SrGaBi [Pnma] | r2SCAN+rVV10 | solar energy absorption of an opaque layer 52 % | daylight transmittance of a 10 nm film 23 % | hyperbolic window width 0.00 eV | average interband ε₂ between 800 and 2500 nm 17
NbVAl6 [P4/mmm] | r2SCAN meta-GGA | solar energy absorption of an opaque layer 47 % | daylight transmittance of a 10 nm film 15 % | hyperbolic window width 0.00 eV | average interband ε₂ between 800 and 2500 nm 15